Calculated properties

At the LAK level, H interstitial in a TiN(001)/amorphous SiO2/TiN(001) stack containing 1.7 additional O per nm² (8.0 Å from the electrode's outer plane at interface 1, in the amorphous SiO2, 8.6×10¹³ per cm²) (remark: one site in one model; a lone defect's would differ; only one void was searched; not checked against measurements) shows a defect formation energy for electrons exchanged with the electrode Fermi level, with respect to H2 molecules of 1.44 eV.

At the r2SCAN level, an O atom (bonded to 3 Ga; 3.17 Å from the defect) at an O vacancy (charge 0; the missing O was bonded to 1 In, 1 Ga and 1 Zn; nearest metals Ga at 1.4 Å, Zn at 2.0 Å, In at 2.0 Å, In at 3.3 Å and Zn at 3.4 Å) in amorphous In-Ga-Zn oxide (In:Ga:Zn = 2:3:1) (remark: not checked against measurements; a learned potential made the glass; with the core hole its sign may differ) shows an O 1s binding energy shift in the initial-state approximation, relative to the O mean in the pristine film of 0.14 eV and an initial-state chemical shift of the O 1s XPS binding energy from the same atom's defect-free value of 0.19 eV.

At the one-shot HSE06 on r2SCAN+rVV10 orbitals and geometries level, an unsupported 3-cation-layer ZrO2 (110) slab cleaved from the centrosymmetric orthorhombic Pbcn phase (indexed on a 5.0 × 5.6 × 5.2 Å cell, bare) (remark: not checked against measurements; the Pbcn crystal isn't quite a minimum; it may have no barrier to the lower form; only metastable; the k-mesh can miss a band edge) shows an ionization energy averaged over both surfaces of 7.08 eV, an electron affinity averaged over both surfaces of 1.67 eV and a calculated Eg (counting any surface states) of 5.4 eV.

According to r2SCAN, an O atom (bonded to 2 Ga and 2 Zn; 3.29 Å from the defect) at interstitial H (charge -1; as a hydroxyl; nearest metals Zn at 2.5 Å, In at 2.6 Å, Ga at 2.6 Å, Zn at 2.6 Å and Zn at 2.7 Å) in amorphous phase of In-Ga-Zn-O with 2:1:2 cation stoichiometry (remark: not checked against measurements; a learned potential made the glass; it may ionize in a larger cell; metals trap two of the electrons, and in HSE06 such forms are almost never as stable as charge +1; without the cell's charged background, about 0.2 eV higher per unit of positive charge; with the core hole its sign may differ) has an O 1s binding energy shift in the initial-state approximation, relative to the O mean in the pristine film of 0.33 eV and an initial-state chemical shift of the O 1s XPS binding energy from the same atom's defect-free value of 0.53 eV.

According to r2SCAN-D4/SMD//B3LYP-D4, the H3PO4-assisted aqueous reaction Si(OSiH3)3-NHSiH3 + H2O (Si–N cleavage, Si oxynitride cluster model) (3 further explicit waters, etchant at 1 mol/L, associative path) (remark: this method missed its lab check) has a Gibbs free energy of the product complex relative to the separated reactants at 25 °C of -27.6 kJ/mol.

At the HSE06 + Boltzmann transport with a constant relaxation time level, β-MgPd3 (r2SCAN structure) (remark: the same calculation in r2SCAN missed its lab check on Hall coefficients for a constant mean free path) shows an ordinary low-field Hall coefficient RH at 295 K (negative for electrons) of -1.59 ×10⁻¹⁰ m³/C.

According to HSE06-D3(BJ)//r2SCAN+rVV10, the etch step (*Si)3SiCl + H2O(g) + H2O(g) → (*Si)3Si(OH) + HCl(g) + H2O(g) (H2O replacing Cl, with a second H2O as the proton's relay) on Si(111) with one Cl on each top Si atom (1.15 nm² cell) (remark: not checked against measurements) has a total co-adsorption energy of the two molecules in the initial state, negative for binding of -0.44 eV, a ΔEr from isolated reactants to desorbed products of 0.21 eV, a final-state energy before desorption, relative to the separated reactants of -0.44 eV and a co-desorption energy of the two gaseous products of 0.65 eV.

According to optB88-vdW//rev-vdW-DF2, a (01-11)-oriented trigonal Ni2Al3 surface (space group P-3m1, trigonal) (outer planes as cut: Ni/Al/Al/Ni at depths of 0.0/0.4/1.4/1.8 Å, axes: 4.0 × 4.0 × 4.9 Å) (remark: not checked against measurements) has a surface formation energy (at mid-range chemical potentials) of 2.4 J/m^2.

At the r2SCAN+rVV10 level, the reaction OctSH → C8H17S* + H* (by S-H scission; OctSH = 1-octanethiol) on bare Mo(110) (1.54 nm² cell) (remark: not checked against measurements) shows an E(adsorbed products) − E(separated reactants) of -4.33 eV.

At the r2SCAN+rVV10 level, SiH2I2 adsorbed on hydroxylated hexagonal La2O3(0001), with 10.0 OH per nm² (coverage 0.83 per nm², intact) (remark: partly dissociated, with a bond stretched by over 18%; distant slab atoms move, so it may depend on the cell's size; one of several forms of this termination; the surface is metastable, as it has a lower form; at best metastable, as a reacted form is lower in r2SCAN+rVV10; a bond of the surface opens) shows an E_def(surface) of 1.54 eV, a distortion energy of the adsorbate, E_dist,ads of 1.80 eV, an adsorbate-surface interaction energy E_int at the adsorbed geometry of -4.74 eV, a nonlocal correlation contribution to the adsorption energy (dispersion) of -0.39 eV, a ΔZPE of adsorption of 0.04 eV and a top harmonic vibrational wavenumber of the adsorbate of 2249 cm^-1.

At the optB88-vdW//r2SCAN+rVV10 level, the reaction OH* + phenol → OPh* + H2O on amorphous SiO2 with 4.1×10¹⁴ OH/cm² (1.45 nm² cell) (remark: not checked against measurements; one patch of a glass that a learned potential made; the slab has a lower form) shows an E(adsorbed products) − E(separated reactants) of -0.84 eV, an overall energy change of reaction from isolated reactants to isolated products of -0.26 eV and an energy required to desorb the gaseous product of 0.58 eV.

According to r2SCAN+rVV10, a surface Ru atom (bonded to 6 Al and 4 Ru, and to O of the adsorbate; level with the adsorbate-free surface's top heavy atom) beside intact adsorbed HCOOH on clean RuAl(110) surface (coverage 1.00 per nm²) (remark: at best metastable, as a reacted form is lower) has a minimum bond distance r_min(Ru–Al) of 2.52 Å, a max. Ru-Al bond distance of 2.68 Å, a smallest bond length d(Ru–Ru) of 2.90 Å, a max. Ru-Ru bond distance of 3.01 Å and a Ru(surface)-O(adsorbate) bond distance of 2.23 Å.